First-principles data

CHGNet 0.3.0 (machine-learned potential) run on elpasolite cesium silver bismuth bromide, under biaxial strain of +1% in the (111) plane finished: energy relative to the unstrained structure = 0.321 meV atom⁻¹, avg. in-plane stress (+ = tension) = 0.138 GPa
r²SCAN run on Sc4NiPt3Cu4Sn4 (#215), under biaxial strain of +3% in the (001) plane (remark: doubtful) finished: energy relative to the unstrained structure = 3.767 meV atom⁻¹
PET-OMAD-S (machine-learned potential) run on NbPd6Cu (#38), under biaxial strain of +2% in the (010) plane finished: energy relative to the unstrained structure = 11.45 meV atom⁻¹, avg. in-plane stress (+ = tension) = 6.212 GPa
PET-OMat-S (machine-learned potential) run on Mn3FeB3C (#6), biaxially strained by +2.4% in the (001) plane, cell otherwise fixed finished: energy relative to the unstrained structure = 15.16 meV atom⁻¹, avg. in-plane stress (+ = tension) = 11.94 GPa
r²SCAN run on hexagonal Al4SiC4, -1% [0001] uniaxial strain finished: energy relative to the unstrained structure = 1.439 meV atom⁻¹, uniaxial stress (+ tensile, − compressive) = -4.093 GPa
PET-MAD-S 1.6 (machine-learned potential) run on TaRh2Al (#123), -3% [110] uniaxial strain finished: energy relative to the unstrained structure = 8.155 meV atom⁻¹, uniaxial stress (+ tensile, − compressive) = -5.931 GPa
r²SCAN run on Mg3HgZnS5 (#160), biaxially strained by +1.5% in the (11-20) plane, cell otherwise fixed finished: energy relative to the unstrained structure = 4.325 meV atom⁻¹, avg. in-plane stress (+ = tension) = 2.046 GPa
PET-OMAD-S+D3(BJ) (machine-learned potential) run on rhombohedral sulfur, biaxially strained by +2.25% in the (0001) plane, cell otherwise fixed finished: energy relative to the unstrained structure = 3.710 meV atom⁻¹, avg. in-plane stress (+ = tension) = 1.231 GPa
PET-OMat-S+D3(BJ) (machine-learned potential) run on C5H13N3O3 (#2), biaxially strained by +2% in the (001) plane, cell otherwise fixed finished: energy relative to the unstrained structure = 1.104 meV atom⁻¹, avg. in-plane stress (+ = tension) = 0.903 GPa
r²SCAN run on pyrochlore Sc2Si2O7 (Fd-3m), +4.5% shear strain between [001] and [110] finished: energy relative to the unstrained structure = 8.474 meV atom⁻¹, shearing stress (τ) = 6.543 GPa
GGA-PBEsol run on Al4SiO8 (#12), under biaxial strain of -3.6% in the (001) plane (remark: doubtful: two programs disagree under PBEsol) finished: energy relative to the unstrained structure = 28.38 meV atom⁻¹
rMS-RPBEl run on CaPdBN (P4/nmm), +3% biaxial strain in the (110) plane (remark: doubtful) finished: energy relative to the unstrained structure = 19.70 meV atom⁻¹
GGA-PBEsol run on CsKIn2F6 (#146), under biaxial strain of +1.6% in the (10-10) plane finished: energy relative to the unstrained structure = 0.822 meV atom⁻¹, avg. in-plane stress (+ = tension) = 0.639 GPa
rigid-ion Morse (force field) run on geikielite (MgTiO3) (R-3), -4.5% uniaxial strain along [0001], other dimensions held finished: energy relative to the unstrained structure = 19.28 meV atom⁻¹, uniaxial stress (+ tensile, − compressive) = -13.44 GPa
PET-OMat-S (machine-learned potential) run on Ag5PdAl9 (#146), biaxially strained by +3.6% in the (10-10) plane, cell otherwise fixed finished: energy relative to the unstrained structure = 24.69 meV atom⁻¹, avg. in-plane stress (+ = tension) = 5.582 GPa
MACE-MPA-0 (machine-learned potential) run on L10 NiFe, under uniaxial strain of +3% in the [100] direction, other dimensions fixed (remark: not the ground state) finished: energy relative to the unstrained structure = 9.136 meV atom⁻¹, uniaxial stress (+ tensile, − compressive) = 8.146 GPa